First-principles data

Within r²SCAN+rVV10, Sc₂TaS₅ (P1̄) is found to have an enthalpy of formation of -1.77 eV per atom.

Mo3O5 (Pmmm) was studied in r²SCAN+U, where its enthalpy of formation equals -1.65 eV per atom.

Zn₂Mn₂Nb₂O₉ (P3̄c1) was studied in r²SCAN+U, where its enthalpy of formation equals -2.42 eV per atom.

Bi₃S₅ (C2/m) was studied in r²SCAN+rVV10, where its enthalpy of formation equals -0.37 eV per atom.

Within r²SCAN, La₃O₄ (R3̄m) is found to have an enthalpy of formation of -3.44 eV per atom.

Within r²SCAN+rVV10, LaRuF₇ (P2/c) is found to have an enthalpy of formation of -3.08 eV per atom.

BiSbS (C2/m) was studied in r²SCAN, where its enthalpy of formation equals -0.22 eV per atom.

Within r²SCAN, ZrTa₂O₇ (C2/c) is found to have an enthalpy of formation of -3.27 eV per atom.

Experimentally, CaAl2O4 (orthorhombic) has a formation enthalpy of -2326 kJ/mol. Within r²SCAN, CaAl₂O₄ (P6₃) is found to have an enthalpy of formation of -3.31 eV per atom.

FeSc₂RuTe₆ (Pc) was studied in r²SCAN+rVV10, where its enthalpy of formation equals -0.60 eV per atom.

AgCuHgSiS₄ (I4̄) was studied in r²SCAN, where its enthalpy of formation equals -0.45 eV per atom.

Within r²SCAN, ScIn₃O₃ (P3̄) is found to have an enthalpy of formation of -1.98 eV per atom.

NbPSe (R3̄m) was studied in r²SCAN+rVV10, where its enthalpy of formation equals -0.81 eV per atom.

Mg₂InC (Cm) was studied in r²SCAN, where its enthalpy of formation equals -0.05 eV per atom.

Sr18Ni6O29 (Pmmm) was studied in r²SCAN, where its enthalpy of formation equals -2.40 eV per atom.

Ti₇Si₃ (P6₃mc) was studied in r²SCAN, where its enthalpy of formation equals -0.56 eV per atom.